{"compound": "OH-terminated amorphous SiO2 (4.1 OH nm⁻²)", "system": "band of the wag of CH2 bonded to C and N (one mode per cell) at the reacting site after the step (O)2Hf(NEtMe)2* + H2O → (O)2Hf(NEtMe)(OH)* + HNEtMe (earlier: Hf(NEtMe)4 binds at O-H and loses NEtMe as HNEtMe, then the grafted group loses NEtMe as HNEtMe to another O-H), supercell cross-section 1.5 nm²", "method": "DFT-PBEsol", "remark": "such values missed their lab check in r2SCAN+rVV10; one small patch, and a learned potential made the glass; the product may have lower forms", "harmonic vibrational frequency [1/cm]": 1315}